Calculated properties

| compound | space group | system | method | substitution energy [eV] |
|---|---|---|---|---|
| hexagonal ordered HfSb0.25As0.5P0.25 | P-6m2 | tin substitutional on antimony (Sn_Sb), 1 in every 4 substituted | r2SCAN | 0.7 |